Computed values

triclinic InAl9Sb10 (P1), neutral indium antisite on the aluminum site (In_Al) (site 4 of 9), 40-atom cell, chemical potentials of the pure elements by LDA (remark: doubtful: it includes the strain energy of another functional's geometry) -> energy of formation 0.07 eV
orthorhombic CsPbBr3 (Cmcm), sulfur replacing bromine (S_Br) (4-fold site), 1 out of 18 by PBEsol -> computed max. energy gap near EF 2.079 eV, computed energy separation between the highest filled and lowest empty states 0.000 eV
tetragonal Ti2NiAl (I4/mmm) by HSE06 -> computed bandgap energy 0.00 eV
(100) orthorhombic Cd2Zn3S4Se surface (Imm2), d_slab = 7.9 Å by HSE06 -> conduction band minimum below the vacuum level 3.63 eV
hexagonal Sc10Sn3Sb3 (P-62m) by r2SCAN+SOC -> density of states within about 0.4 eV of the Fermi energy 0.762 states/eV per atom
GaAl2N2P (P3m1) by HSE06 -> C33 296.8 GPa, C44 63.14 GPa, Poisson's ratio νH in the Hill approximation 0.270, hardness (Vickers, empirical estimate) 11.90 GPa
monazite-type CaSeO4, neutral vacant oxygen site (Va_O) (site 1 of 4), supercell of 24 atoms by AM05 -> computed max. energy gap near EF 3.350 eV, computed energy separation between the highest filled and lowest empty states 3.350 eV
(11-20) rhombohedral CoPdNi5 surface (R3m), d_slab = 3.8 Å by r²SCAN -> density of states within about 0.2 eV of the Fermi energy 0.950 states/eV per atom, spin polarization near EF -67.69 %, largest single-site spin moment (m_max) 2.155 μ_B
trigonal Co6NiGe4 (P3m1), neutral vacant cobalt site (Va_Co) (site 1 of 6), supercell of 33 atoms by PBEsol -> density of states within about 0.4 eV of the Fermi energy 1.005 states/eV per atom, spin polarization near EF -24.71 %, net μ_spin per cell 7.436 μ_B, largest single-site spin moment (m_max) 1.289 μ_B
orthorhombic Sc4BiTe3 (Pmm2) by PBEsol -> density of states within about 0.4 eV of the Fermi energy 0.658 states/eV per atom
orthorhombic Ca2GeTe3 (Immm) by r²SCAN -> cell volume per atom 30.8 Å3/atom
rhombohedral CdBi2PbO6 (R3), nitrogen replacing oxygen (N_O) (site 1 of 2), 1 out of 24 by HSE06 (remark: doubtful: the cells may differ in a second way, such as a distortion that only some of them made, so their differences needn't come from the stated change) -> c-axis lattice parameter 15.25 angstrom, relative change in volume per atom 1.494 %